Computed values

When Ag2LaMg3 (P6/mmm) is calculated with DFT (r2SCAN), the elastic constant C11 is 77.3 GPa, the elastic constant C12 is 28.4 GPa, the elastic constant C13 is 48.7 GPa, the elastic constant C33 is 83.5 GPa and the elastic constant C44 is 29.1 GPa.
When Cu2HfMg (Fm-3m) is calculated with DFT (r2SCAN), the elastic constant C11 is 167 GPa, the elastic constant C12 is 90.9 GPa and the elastic constant C44 is 78.9 GPa.
When YAl5 (P6322) is calculated with DFT (r2SCAN), the elastic constant C11 is 126 GPa, the elastic constant C12 is 64.2 GPa, the elastic constant C13 is 51.9 GPa, the elastic constant C33 is 167 GPa and the elastic constant C44 is 52.3 GPa.
We ran DFT (r2SCAN) on Sc3IrAu2 (P4/mmm) (remark: elastically unstable) and found that its elastic constant C11 is 133 GPa, its elastic constant C12 is 156 GPa, its elastic constant C13 is 114 GPa, its elastic constant C33 is 175 GPa, its elastic constant C44 is 60.8 GPa and its elastic constant C66 is 53.6 GPa.
We ran DFT (r2SCAN) on Mn5GeB2 (I4/mcm) and found that its elastic constant C11 is 290 GPa, its elastic constant C12 is 66.8 GPa, its elastic constant C13 is 73.6 GPa, its elastic constant C33 is 165 GPa, its elastic constant C44 is 139 GPa and its elastic constant C66 is 125 GPa.
When DyRuB2 (Pnma) is calculated with DFT (r2SCAN), the elastic constant C44 is 137 GPa, the elastic constant C55 is 123 GPa and the elastic constant C66 is 96.5 GPa.
We ran DFT (r2SCAN) on BaO7P2Pd (Pnma) and found that its elastic constant C44 is 20.1 GPa, its elastic constant C55 is 35.6 GPa and its elastic constant C66 is 17.7 GPa.
When Ba2InTaO6 (barium indium tantalate) (Fm-3m) is calculated with DFT (r2SCAN), the elastic constant C11 is 278 GPa, the elastic constant C12 is 100 GPa and the elastic constant C44 is 89.5 GPa.
We ran DFT (r2SCAN) on ZrCu3Si2 (C2/m) and found that its elastic constant C11 is 218 GPa, its elastic constant C12 is 115 GPa, its elastic constant C13 is 126 GPa, its elastic constant C22 is 234 GPa, its elastic constant C23 is 102 GPa and its elastic constant C33 is 218 GPa.
We ran r2SCAN+U on Bi2Fe4O9 (Pbam) and found that its elastic constant C11 is 108 GPa, its elastic constant C12 is 67.5 GPa, its elastic constant C13 is 59.5 GPa, its elastic constant C22 is 141 GPa, its elastic constant C23 is 65.3 GPa and its elastic constant C33 is 182 GPa.
When C9H14N3O10S3Sm (P-1) is calculated with r2SCAN+rVV10, the elastic constant C45 is 3.7 GPa, the elastic constant C46 is 2.6 GPa and the elastic constant C56 is 1.6 GPa.
When K2Cr4O13 (potassium tetrachromate) (Pc) is calculated with DFT (r2SCAN), the elastic constant C11 is 32.8 GPa, the elastic constant C12 is 5.5 GPa, the elastic constant C13 is 12.3 GPa, the elastic constant C22 is 30.6 GPa, the elastic constant C23 is 9.4 GPa and the elastic constant C33 is 27.9 GPa.